Calculated properties

amorphous SiO2 surface with an F coverage of 4.1 nm⁻², ligand transfer F* + Si(CH3)4 → CH3* + SiF(CH3)3, which hands CH3 to a top Si atom (originally bonded to 3 O and 1 F), 1.45 nm² cell by ωB97M-V//r2SCAN+rVV10 with a CCSD(T) cluster correction (remark: not checked against measurements; one patch of a glass that a learned potential made) => adsorption energy before reaction (negative if bound) -0.51 eV, reaction energy (from the separated reactants to the separated products) -0.19 eV, reaction energy (from the separated reactants to the adsorbed products, before desorption) -0.55 eV, desorption energy of the gaseous product 0.36 eV